First-principles data

formula; space group; system; theory; remark; result; experiment
Ba₄Zr₃O₁₀ (barium zirconium oxide); No. 139; -; DFT (PBEsol); -; static relative permittivity 53; -
BaLa2ZnTe5; I4/mcm; -; HSE06 hybrid DFT; -; calculated bandgap 0.8 eV; -
Sc2GaN3; P-3m1; +1% biaxial strain in the (0001) plane; PBE0-1/3; -; calculated bandgap 3.2 eV; -
Cu₂NiSiO₄; No. 10; -0.8% [001] uniaxial strain; GW (G0W0@HSE06); -; calculated bandgap 3.4 eV; -
BaCa₂P₂ (barium calcium phosphide); No. 164; -; DFT (PBEsol); without LO-TO splitting; maximum zone-center phonon frequency (no LO-TO splitting) 247 cm^-1; -
Al₂GeO; No. 122; -; r²SCAN+rVV10; -; heat of formation -1.0 eV atom⁻¹; -
BaSr₂Al₄O₉ (barium strontium aluminum oxide); No. 166; -; MACE-MPA-0+D3(BJ) (machine-learned potential); -; average volume per atom 11 Å^3/atom; -
Hg2WO4; C2/c; -; MACE-MPA-0+D3(BJ) (machine-learned potential); -; average volume per atom 17 Å^3/atom; -
diniobium pentoxide; No. 12; +0.8% [100] uniaxial strain; r2SCAN meta-GGA; -; "lattice parameter a 8.406 Å; b lattice parameter 6.756 Å; c lattice constant 5.547 Å; ρ 3.603 g/cm³; mean NN distance 1.853 Å; shortest O nearest-neighbour distance 1.816 Å"; unstrained Nb2O5 (phase not stated): density = 4.6 g/cm³ (given as specific gravity)
Cs₂VMnF₆ (cesium vanadium manganese fluoride); No. 225; -; DFT (PBEsol); without LO-TO splitting; maximum zone-center phonon frequency (no LO-TO splitting) 411 cm^-1; -
In₄Al₂P₃Sb₃; No. 156; -; r2SCAN meta-GGA; -; "lattice parameter a 4.316 Å; c lattice constant 21.16 Å; ρ 4.725 g/cm³; mean NN distance 2.574 Å; shortest Al nearest-neighbour distance 2.364 Å; longest center-to-vertex distance in the Al coordination polyhedron 2.670 Å"; -
Sr2CdAsSb; Cmc21; +1.5% biaxial strain in the (010) plane; HSE06 hybrid DFT; -; "lattice parameter a 4.657 Å; b lattice parameter 16.95 Å; c lattice constant 8.156 Å; ρ 4.998 g/cm³; mean NN distance 2.946 Å; shortest Cd nearest-neighbour distance 2.759 Å"; -
SrNiGeZn₂; No. 63; -; MACE-MPA-0 (machine-learned potential); -; bulk modulus K 58 GPa; -
Cu₃PTe₄; No. 215; -; HISS; -; "mean density of states in a window of roughly ±0.2 eV centred on E_F 0.116 states/eV per atom; polycrystalline shear modulus in the Voigt-Reuss-Hill approximation 24.64 GPa; Hill-averaged Young's modulus 64.67 GPa; C11 78.65 GPa; C12 46.79 GPa; C44 33.01 GPa"; -
WSeTe; No. 6; -; r²SCAN+D3(BJ); -; "ρ 9.204 g/cm³; mean NN distance 2.592 Å; lattice parameter a 5.895 Å; b lattice parameter 3.413 Å; c lattice constant 7.201 Å; β angle of the conventional unit cell 103.5 °"; -
intermetallic PdGaIn₄; No. 123; -; PET-OMat-S (machine-learned potential); -; "C44 26.00 GPa; Poisson's ratio (Voigt–Reuss–Hill average) 0.310; longitudinal wave speed c_L in a polycrystal 3.389 km/s; speed of sound (shear waves, polycrystal) 1.777 km/s; elastic Debye temperature θ_D 204.3 K"; -